{"compound": "H-terminated Si(111) with one H per top-layer Si atom", "system": "etch step (*Si)2SiBr2 + Br(g) → (*Si)SiBr3 + *Si• (Br• breaking the Si-Si back bond; once the site has reacted with 1 HBr), surface unit cell of 1.15 nm²", "method": "HSE06-D3(BJ)//r2SCAN+rVV10", "remark": "this method missed its lab check on barriers; its electronic state is in doubt; semilocal DFT tends to lower or remove radicals' barriers; the path was followed in a higher electronic state; the saddle covers only a later part of the step; the saddle covers only part of the step", "reverse barrier [eV]": 0.42}
{"compound": "silanol-terminated alpha-quartz SiO2 (0001) surface, 9.7 OH nm⁻², all geminal", "system": "etch step (*O)2SiF2 + HF(g) + HF(g) → (*O)SiF3 + *OH + HF(g) (HF breaking the Si-O back bond, with a second HF as the proton's relay), surface unit cell of 1.44 nm²", "method": "RPBE//r2SCAN+rVV10", "remark": "r2SCAN+rVV10 missed its lab check on barriers; a higher saddle may lie on the way; the saddle covers only a later part of the step; the saddle covers only part of the step", "reverse barrier (from the adsorbed products) [eV]": 0.69}